Q: What does MS1 give for VF2Cl2 (space group P2/c)?
A: The maximum site-projected spin moment is 0.991 μB.

Q: What does HSE give for FeGa2S4 (space group P-42m) (remark: not the ground state)?
A: The maximum site-projected spin moment is 3.540 μB.